Ca8Pd6Sr in R-3, no. 148, (0001) face, 12.0 Å film by SCAN+rVV10 => electronic DOS in a window of about ±0.2 eV centered on the Fermi energy 0.459 states/eV per atom